DFT results

Q: What does r²SCAN+rVV10 give for D022 Ga₃Ta?
A: The bulk modulus B is 148 GPa.

Task: estimate the r²SCAN result for Al₅Au₂Ti [Pmma, orthorhombic].
Answer: bulk modulus B 117 GPa

Task: estimate the r²SCAN result for Sc₂CSe [R3̄m, rhombohedral].
Answer: bulk modulus B 122 GPa

Task: estimate the r²SCAN result for Hf₄Ge₂N₃ [P3̄m1, trigonal].
Answer: bulk modulus B 186 GPa